{"formula": "gray As", "sg": "R-3m", "case": "-2.4% biaxial strain in the (0001) plane", "xc": "PBEsol+D3(BJ)", "remark": "doubtful: it relaxed to a cell whose proportions differ from the given one's by over 8%", "min. optical phonon freq. at Γ (imag. as negative) [cm⁻¹]": 176.6}
{"formula": "YPdCd", "sg": "P-62m", "xc": "PET-MAD-S 1.6 (machine-learned potential)", "min. optical phonon freq. at Γ (imag. as negative) [cm⁻¹]": 66.40}
{"formula": "BaMg2Si2O7", "sg": "C2/c", "case": "-2% [100] uniaxial strain", "xc": "PBEsol", "min. optical phonon freq. at Γ (imag. as negative) [cm⁻¹]": 60.34, "average electronic part of the relative permittivity": 2.959, "directionally averaged long-wavelength refractive index": 1.720}
{"formula": "Lu2ScInN", "sg": "P4/mmm", "xc": "PET-OMat-S (machine-learned potential)", "min. optical phonon freq. at Γ (imag. as negative) [cm⁻¹]": 106.0}
{"formula": "B5NAs2Sb2", "sg": "R3m", "xc": "MACE-MPA-0 (machine-learned potential)", "min. optical phonon freq. at Γ (imag. as negative) [cm⁻¹]": -315.5}
{"formula": "CaC2", "sg": "I4/mmm", "case": "+4.5% biaxial strain in the (001) plane, other dimensions held", "measured": "unstrained CaC2 (I4/mmm): size of the birefringence 0.05 (at 589 nm); unstrained CaC2 (tetragonal, I4/mmm): refractive index 1.75 (at 589 nm, 298 K)", "xc": "PBEsol", "min. optical phonon freq. at Γ (imag. as negative) [cm⁻¹]": 163.1, "average electronic part of the relative permittivity": 3.936, "directionally averaged long-wavelength refractive index": 1.984, "refractive index difference n_e − n_o": 0.274}
{"formula": "Ga6TeSSe", "sg": "Cm", "xc": "PET-OMat-S (machine-learned potential)", "min. optical phonon freq. at Γ (imag. as negative) [cm⁻¹]": 27.07}
{"formula": "Hg4ZnS4Se", "sg": "R3m", "xc": "SevenNet-0 (machine-learned potential)", "min. optical phonon freq. at Γ (imag. as negative) [cm⁻¹]": 17.49}
{"formula": "Ti2WP2", "sg": "P4/mbm", "xc": "PBEsol", "min. optical phonon freq. at Γ (imag. as negative) [cm⁻¹]": 125.6}
{"formula": "HfW3C2N2", "sg": "R-3m", "xc": "PET-OMat-S (machine-learned potential)", "min. optical phonon freq. at Γ (imag. as negative) [cm⁻¹]": -109.5}
{"formula": "YAg2Zn", "sg": "C2/c", "xc": "PET-OMat-S (machine-learned potential)", "min. optical phonon freq. at Γ (imag. as negative) [cm⁻¹]": 35.67}
{"formula": "TiTaIrCo5", "sg": "Pmm2", "xc": "PBEsol", "min. optical phonon freq. at Γ (imag. as negative) [cm⁻¹]": 123.8}
{"formula": "Fe2SnSi", "sg": "P4/mmm", "xc": "MACE-MPA-0 (machine-learned potential)", "min. optical phonon freq. at Γ (imag. as negative) [cm⁻¹]": 121.0}
{"formula": "Ir3Ru4", "sg": "Imm2", "xc": "SevenNet-0 (machine-learned potential)", "min. optical phonon freq. at Γ (imag. as negative) [cm⁻¹]": -73.84}
{"formula": "CaRhPdGe2", "sg": "I-4m2", "xc": "HSE06", "min. optical phonon freq. at Γ (imag. as negative) [cm⁻¹]": 126.2}
{"formula": "Zn3SnPb2As3Sb3", "sg": "Cm", "xc": "PET-MAD-S 1.6 (machine-learned potential)", "min. optical phonon freq. at Γ (imag. as negative) [cm⁻¹]": 36.76}
{"formula": "hexagonal potassium bismuthide", "sg": "P6_3/mmc", "xc": "LDA", "min. optical phonon freq. at Γ (imag. as negative) [cm⁻¹]": 29.84}
{"formula": "Co3CuAl6", "sg": "P3m1", "xc": "MACE-MPA-0 (machine-learned potential)", "min. optical phonon freq. at Γ (imag. as negative) [cm⁻¹]": 102.6}
{"formula": "Ga2AlAsP2", "sg": "C222_1", "xc": "PBEsol", "min. optical phonon freq. at Γ (imag. as negative) [cm⁻¹]": 84.61, "average electronic part of the relative permittivity": 10.48, "directionally averaged long-wavelength refractive index": 3.238}
{"formula": "CoIn2Ni9", "sg": "P4/mmm", "xc": "MACE-MPA-0 (machine-learned potential)", "min. optical phonon freq. at Γ (imag. as negative) [cm⁻¹]": 86.59}
{"formula": "TiNb2In", "sg": "P42/mmc", "xc": "HISS", "min. optical phonon freq. at Γ (imag. as negative) [cm⁻¹]": 71.44}
{"formula": "Fe6AlSi", "sg": "P4/mmm", "xc": "HSE06", "remark": "doubtful: it relaxed to a cell whose proportions differ from the given one's by over 8%", "min. optical phonon freq. at Γ (imag. as negative) [cm⁻¹]": 148.9}
{"formula": "Y2BiN2", "sg": "I4/mmm", "xc": "HSE06", "min. optical phonon freq. at Γ (imag. as negative) [cm⁻¹]": 31.27}
{"formula": "GaSeO", "sg": "P1", "xc": "MACE-MPA-0 (machine-learned potential)", "remark": "doubtful", "min. optical phonon freq. at Γ (imag. as negative) [cm⁻¹]": 50.09}
{"formula": "RbHgTlCl6", "sg": "P312", "xc": "PET-OMAD-S (machine-learned potential)", "min. optical phonon freq. at Γ (imag. as negative) [cm⁻¹]": 26.98}
{"formula": "Ta4AuC2Sb", "sg": "P-6m2", "xc": "PET-MAD-S 1.6 (machine-learned potential)", "min. optical phonon freq. at Γ (imag. as negative) [cm⁻¹]": 40.67}
{"formula": "Rh2CoAl3", "sg": "P4/mmm", "xc": "PET-OMat-S (machine-learned potential)", "min. optical phonon freq. at Γ (imag. as negative) [cm⁻¹]": 118.2}
{"formula": "Zn5Hg2Se7", "sg": "R3m", "xc": "Stillinger-Weber (force field)", "min. optical phonon freq. at Γ (imag. as negative) [cm⁻¹]": 23.81}
{"formula": "Al2SSe2", "sg": "Cc", "xc": "PET-OMat-S (machine-learned potential)", "min. optical phonon freq. at Γ (imag. as negative) [cm⁻¹]": 59.53}
{"formula": "Pt3Co3Al2", "sg": "Pmmm", "xc": "PET-OMat-S (machine-learned potential)", "min. optical phonon freq. at Γ (imag. as negative) [cm⁻¹]": 63.95}
{"formula": "Au3Cu7", "sg": "C2/m", "xc": "PBEsol", "min. optical phonon freq. at Γ (imag. as negative) [cm⁻¹]": 67.20}
{"formula": "TiRhCoZn", "sg": "F-43m", "xc": "SevenNet-0 (machine-learned potential)", "min. optical phonon freq. at Γ (imag. as negative) [cm⁻¹]": 112.9}